{"compound": "Ge substituting for In, with H added, near the a-Al2O3/a-In3GaZn2O8 interface", "system": "depth in a-In3GaZn2O8 = 2.3 Å, relative to interface 1", "method": "r2SCAN meta-GGA", "remark": "one site in one model; this method missed its lab check", "oxygen-hydrogen bond length, charge state +2 [Å]": 0.972, "harmonic O–H stretching wavenumber in charge state +2 [cm⁻¹]": 3650, "anharmonic O-H stretch vibration wavenumber, q = +2 [cm⁻¹]": 3466, "harmonic ν(O-D) at q = +2 [cm⁻¹]": 2657, "anharmonic O-D stretch wavenumber at charge state +2 [cm⁻¹]": 2559}